formula & space group & functional & result \\
\hline
MgIn$_{2}$SnAs$_{4}$ & I-42m, No. 121 & GW (G₀W₀@r2SCAN) & calculated minimum direct energy gap 1.01 eV; Z$_{VBM}$ 0.74; quasiparticle weight at the conduction band minimum 0.77; calculated band gap including spin-orbit coupling 0.91 eV; calculated smallest same-k valence-to-conduction gap with SOC 0.91 eV \\
HgWCl$_{4}$ & P-1, No. 2 & DFT-HSE06 & calculated minimum direct energy gap 2.30 eV \\
SrLa$_{2}$ZrO$_{6}$ & R3, No. 146 & DFT-r2SCAN & calculated minimum direct energy gap 4.91 eV \\
LaAcS$_{4}$ & Cm, No. 8 & DFT-HSE06 & calculated minimum direct energy gap 3.54 eV; calculated band gap including spin-orbit coupling 2.96 eV; calculated smallest same-k valence-to-conduction gap with SOC 3.50 eV \\